First-principles data

aqueous cleavage of the Si-O bond of SiF3-OAl(OH)3⁻ (a cluster model of a silicate of Al) by water, 3 further explicit waters, in pure water, associative path by ωB97M-V/SMD//B3LYP-D4 (remark: this method missed its lab check; includes the metal's uptake of water; the metal may hold too few waters; forms with a further bridge, which can be much lower, were left out) -> electronic energy of the reactant complex relative to the separated reactants -47.9 kJ/mol, electronic energy of the first transition state relative to the separated reactants (Si-O forms) -36.0 kJ/mol, electronic energy of the first intermediate relative to the separated reactants (adduct) -49.0 kJ/mol, electronic energy of the second transition state relative to the separated reactants (H transfer) -29.0 kJ/mol, electronic energy of the second intermediate relative to the separated reactants (adduct) -67.6 kJ/mol, electronic energy of the third transition state relative to the separated reactants (H transfer) -38.9 kJ/mol
aqueous Al-O scission with F⁻ as the etching species (AlCl2(H2O)-OAl(OH)2(H2O) cluster for Al2O3), 3 further explicit waters, etchant at 1 mol/L, a path on which the metal first binds the new group by ωB97M-V/SMD//B3LYP-D4 (remark: this method missed its lab check; includes the metal's uptake of water; the metal may hold too few waters; forms with a further bridge, which can be much lower, were left out) -> electronic energy of the reactant complex relative to the separated reactants -115.3 kJ/mol, electronic energy of the first transition state relative to the separated reactants (Al-F forms and H transfer) -82.2 kJ/mol, electronic energy of the intermediate relative to the separated reactants (with the bond whole and a new group other than water on the metal) -151.3 kJ/mol, electronic energy of the second transition state relative to the separated reactants (Al-O breaks) -99.2 kJ/mol, electronic energy of the product complex relative to the separated reactants -139.8 kJ/mol
wet-etch step cleaving the Ge-H bond of GeH2(GeH3)-H (Ge cluster model) with HF2⁻ and NH4⁺ in water, 3 further explicit waters, etchant at 1 mol/L, its parts already together, direct path with no adduct by ωB97M-V/SMD//B3LYP-D4 (remark: this method missed its lab check) -> electronic energy of the reactant complex relative to the separated reactants -24.8 kJ/mol, electronic energy of the transition state relative to the separated reactants (Ge-F forms, Ge-H breaks and H transfer) 80.4 kJ/mol, electronic energy of the product complex relative to the separated reactants -18.2 kJ/mol
reaction of HCl with GeH(SiH3)2–OH (model compound for SiGe) that cleaves the Ge–O linkage in aqueous solution, 3 further explicit waters, etchant at 1 mol/L, its parts already together, associative path by ωB97M-V/SMD//B3LYP-D4 (remark: this method missed its lab check) -> electronic energy of the reactant complex relative to the separated reactants -43.1 kJ/mol, electronic energy of the first transition state relative to the separated reactants (Ge-Cl forms and 2 H transfers) -34.2 kJ/mol, electronic energy of the intermediate relative to the separated reactants (adduct) -64.5 kJ/mol, electronic energy of the product complex relative to the separated reactants -67.4 kJ/mol